## NbW in Pm-3m
HSE06 hybrid DFT results
remark: doubtful: it includes the strain energy of another functional's geometry
total energy with respect to the Cmmm structure: 21.81 meV atom⁻¹

## VAl in R-3m
RPA@r2SCAN results
total energy with respect to the Cmmm structure: 168.3 meV atom⁻¹

## Ta2O5 in Pbam, #55
r2SCAN meta-GGA results
total energy with respect to the Cmmm structure: 99.72 meV atom⁻¹

## TiIr in Pm-3m
MS-B86bl results
remark: doubtful: it includes the strain energy of another functional's geometry
total energy with respect to the Cmmm structure: 117.3 meV atom⁻¹

## VW in Pm-3m, #221
RPA@r2SCAN results
total energy with respect to the Cmmm structure: 19.33 meV atom⁻¹

## WMo in Fd-3m, #227
TPSS results
remark: doubtful: it includes the strain energy of another functional's geometry
total energy with respect to the Cmmm structure: -3.65 meV atom⁻¹

## V4C3 in C2/m, #12
vdW-DF2 results
remark: doubtful: it includes the strain energy of another functional's geometry
total energy with respect to the Cmmm structure: 33.99 meV atom⁻¹